We ran r2SCAN on Al migration by the vacancy mechanism in Ta [Im-3m] (bcc, on Ta's site, paired with a vacancy of Ta) and found that its 3D migration energy barrier E_m is 0.91 eV, its highest TS energy among impurity hops is 0.90 eV, its Q_d is 3.61 eV, its formation energy ΔE_f per vacancy is 3.05 eV and its impurity-vacancy binding energy (positive for attraction) is 0.35 eV. When Ta (phase not stated) is measured, the activation energy of diffusion is 306.2 kJ/mol, or 3.174 eV (for Al, 1750 to 2050 K).
We ran RPA+ on HSE06's orbitals on migration of the Na vacancy in sodium bromide (rock-salt, -1 charge state) and found that its 1NN hop barrier (d = 4.21 Å) is 0.61 eV.
We ran HSE06 on H migration by the interstitial mechanism in GaSb [F-43m] (zinc-blende, charge -1) and found that its 3D migration energy barrier E_m is 0.95 eV.
When diffusion of the Ta_Ti-V_Ti complex in titanium dioxide (rutile, -3 charge state) is calculated with CCSD(T) embedded in RPA+ (remark: this method missed its lab check), the [0 0 1] migration barrier is 2.22 eV.
When As migration by the interstitial mechanism in ZnS [F-43m] (zinc-blende, charge +1) is calculated with r2SCAN, the 3D migration energy barrier E_m is 0.75 eV.
We ran HSE06 on diffusion of interstitial Cr in rhombohedral alumina [R-3c] (corundum, +3 charge state, unpaired electrons: 3) (remark: 1 of the search's elastic bands or relaxations gave no result, which could hide a lower path) and found that its [0 0 1] migration barrier is 3.34 eV.
When Mn migration by the interstitial mechanism in In2O3 (bixbyite, charge +2, unpaired electrons: 5) is calculated with RPA+ on r2SCAN's orbitals (remark: this method missed its lab check), the energy barrier for migration in three dimensions is 0.91 eV.
When Ba migration by the vacancy mechanism in Ba2Nb2O7 [Cmc21] (charge: 2, path: the easiest) is calculated with r2SCAN on a learned potential's paths, the activation barrier for hopping is 1.78 eV.
When Al migration by the interstitial mechanism in BN [P63/mmc] (hexagonal, charge +1) is calculated with r2SCAN, the migration barrier in the (0 0 1) plane is 0.17 eV.
We ran HSE06 on a learned potential's paths on diffusion of interstitial F in cubic perovskite HgRbF₃ (ion charge: -1, path: the easiest) and found that its activation barrier for hopping is 0.08 eV.
When diffusion of interstitial Zn in molybdenum disulfide (bulk 2H, +2 charge state) is calculated with RPA+ on r2SCAN's orbitals (remark: this method missed its lab check), the migration barrier in the (0 0 1) plane is 0.51 eV.
When Cl migration by the vacancy mechanism in CdTe [F-43m] (zinc-blende, on Te's site, paired with a vacancy of Te, charge +1) is calculated with r2SCAN (remark: The lowest form's or the saddle's largest moves, in the smaller cell and then in HSE06, add up to over 0.8 Å, so HSE06's value is less sure), the 3D migration energy barrier E_m is 1.57 eV.
We ran RPA+ on r2SCAN's orbitals on diffusion of interstitial Zn in aluminum nitride (wurtzite, neutral) (remark: this method missed its lab check) and found that its migration barrier in the (0 0 1) plane is 0.47 eV.
When Au migration by the interstitial mechanism in C (diamond-cubic, charge -1) is calculated with CCSD(T) embedded in RPA+ (remark: The program warned of embedding_orbital_count_uncertain), the energy barrier for migration in three dimensions is 7.62 eV.
When migration of the Zn vacancy in tetragonal zinc cyanamide [I-42d] (ion charge: 2, path: the easiest) is calculated with r2SCAN on a learned potential's paths, the activation barrier for hopping is 0.66 eV.
We ran r2SCAN on Ti migration by the interstitial mechanism in BeO (wurtzite, charge +4) (remark: In r2SCAN another form that isn't compact lies up to 0.1 eV below the one that the barrier counts from; this method missed its lab check) and found that its migration barrier in the (0 0 1) plane is 2.04 eV.
We ran RPA+ on r2SCAN's orbitals on diffusion of interstitial Mg in lanthanum oxide (hexagonal, +2 charge state) (remark: The lowest form's or the saddle's largest moves, in the smaller cell and then in HSE06, add up to over 0.8 Å, so HSE06's value is less sure; this method missed its lab check) and found that its migration barrier in the (0 0 1) plane is 0.76 eV.
When Zn migration by the interstitial mechanism in orthorhombic ZnSiN2 [Pna21] (charge: 2, path: the easiest) is calculated with r2SCAN on a learned potential's paths, the activation barrier for hopping is 0.19 eV.
When diffusion of interstitial Ta in zirconia (monoclinic, +2 charge state, unpaired electrons: 1) is calculated with RPA+ on r2SCAN's orbitals (remark: this method missed its lab check), the [1 0 1] migration barrier is 2.64 eV.
When Re migration by the vacancy mechanism in TiN [Fm-3m] (rock-salt, on Ti's site, paired with a vacancy of Ti) is calculated with r2SCAN, the 3D migration energy barrier E_m is 4.09 eV and the highest TS energy among impurity hops is 4.09 eV.
When migration of the Mg vacancy in monoclinic magnesium sesquicarbide [C2/m] (ion charge: 2, path: the easiest) is calculated with HSE06 on a learned potential's paths, the activation barrier for hopping is 0.93 eV.
When Ni migration by the interstitial mechanism in ZnSe [F-43m] (zinc-blende, charge +1, unpaired electrons: 1) is calculated with r2SCAN (remark: The search reached its limit of time before it had tried every likely hop, so a lower path is likelier than usual), the 3D migration energy barrier E_m is 0.14 eV.
When Pb migration by the interstitial mechanism in Pb4ZrTi3O12 [I4mm] (charge: 2, path: the easiest) is calculated with HSE06 on a learned potential's paths, the activation barrier for hopping is 0.09 eV.
We ran RPA+ on HSE06's orbitals on Zn migration by the vacancy mechanism in Ga2O3 (β-phase, on Ga's site, paired with a vacancy of Ga, charge -4) (remark: The guest and the vacancy have formal charges of one sign, so they may repel, and be kept together only by the definition; this method missed its lab check) and found that its [0 0 1] migration barrier is 2.13 eV.
We ran r2SCAN+rVV10 on a learned potential's paths on migration of the Zn vacancy in orthorhombic ZnBa₂Sb₂ [Ibam] (ion charge: 2, path: the easiest) and found that its activation barrier for hopping is 1.31 eV.
When diffusion of interstitial C in YAG (garnet, -2 charge state) is calculated with r2SCAN (remark: this method missed its lab check), the energy barrier for migration in three dimensions is 1.34 eV.
We ran r2SCAN on a learned potential's paths on migration of the Sc vacancy in rock-salt scandium nitride [Fm-3m] (ion charge: 3, path: the easiest) and found that its activation barrier for hopping is 3.48 eV.
When diffusion of the Mn_Co-V_Co complex in hexagonal cobalt [P6₃/mmc] (hcp) is calculated with r2SCAN (remark: In r2SCAN this host's supercell distorts by itself, as its close-packed layers shift by about 0.02 Å into pairs, which gains about 0.3 eV), the 3D migration energy barrier E_m is 0.70 eV, the highest TS energy among impurity hops is 0.22 eV and the Q_d is 2.49 eV. When Co (Fm-3m) is measured, the activation energy of diffusion is 55.5 kcal/mol (polycrystal, for Mn, from 1133 K up to Tc).
When diffusion of interstitial Mo in cubic calcium fluoride [Fm-3m] (fluorite-type, +2 charge state) is calculated with r2SCAN (remark: r2SCAN's barrier changed by -0.50 eV from the smaller supercell to the larger, so it may not be converged in the cell's size; The program warned of excitonic_instability at the lowest form or on the highest hop, so an electronic state may not be the lowest; At the highest saddle the closed shell isn't the lowest electronic state; If the spin changes on the way, to 2 unpaired electrons, the barrier in r2SCAN in the smaller cell could be as low as 3.77 eV; If the spin changes on the way, to 4 unpaired electrons, the barrier in r2SCAN could be as low as 2.74 eV; If the spin changes on the way, to 4 unpaired electrons, the barrier in HSE06 could be as low as 2.74 eV), the 3D migration energy barrier E_m is 4.08 eV.
When diffusion of interstitial In in silicon carbide (3C, +3 charge state) is calculated with RPA+ on r2SCAN's orbitals (remark: this method missed its lab check), the energy barrier for migration in three dimensions is 3.60 eV.
When diffusion of interstitial Si in cubic gallium phosphide [F-43m] (zinc-blende, neutral) is calculated with HSE06, the 3D migration energy barrier E_m is 0.92 eV.
We ran HSE06 on diffusion of the Ca_In-V_In complex in cubic indium phosphide [F-43m] (zinc-blende, -4 charge state) (remark: The guest and the vacancy have formal charges of one sign, so they may repel, and be kept together only by the definition) and found that its 3D migration energy barrier E_m is 1.82 eV and its highest TS energy among impurity hops is 0.29 eV.